DFT results

We ran hybrid DFT (HSE06) on Mg2SeS (P4/mmm) and found that its calculated least direct gap is 3.21 eV and its calculated band gap with spin-orbit coupling is 3.00 eV.
We ran DFT (r2SCAN) on AlFe2B2 (P4/mbm) and found that its formation energy is -0.3 eV per atom.
We ran hybrid DFT (HSE06) on KTeOF5 (P4/nmm) and found that its calculated band gap is 5.3 eV.
When a (10-2)-oriented surface of HZO (P21) is calculated with DFT (r2SCAN), the surface energy is 1.5 J/m².
When a (010)-oriented surface of Al2FeReTa2 (Cmcm) is calculated with DFT (r2SCAN), the work function is 4.2 eV.
When SnCu2BaSeS3 (Ama2) (elements: metals) is calculated with DFT (r2SCAN) (remark: another defect is cheaper), the energy of the cheapest swap of two unlike atoms is 1.69 eV.
When a (111)-oriented surface of GaVGe (Fdd2) is calculated with DFT (r2SCAN), the surface energy is 1.4 J/m².
We ran DFT (r2SCAN) on Sc35GeN31 (P4mm) and found that its volume is 12 Å³ per atom.